Simulation summary

Compound & Functional & Minimum Re-Re internuclear distance [Å] \\
\hline
hcp Re (31$\bar{4}$4) twin boundary & r²SCAN & 2.53 \\